Calculated properties

RPBE on r²SCAN geometries predicts that one impact of a neutral 50 eV Ar atom on hydroxylated monoclinic HfO₂(1̄11) with 2.3 singly coordinated and 2.3 bridging OH per nm², after OH-for-F exchange at 4.6 per nm² (incident along the normal, aimed at a point 0.1 Å from the highest Hf atom, on a line that passes 1.88 Å from F 0.6 Å above the top and 0.10 Å from Hf 0.4 Å below the top, slab at 0 K, at the moment of the greatest force on the projectile) (remark: not checked against measurements; the pseudopotentials make the closest collision's repulsion too high; one trajectory, not a mean) has a potential energy with respect to the substrate at rest and the projectile at infinite separation of 42.43 eV.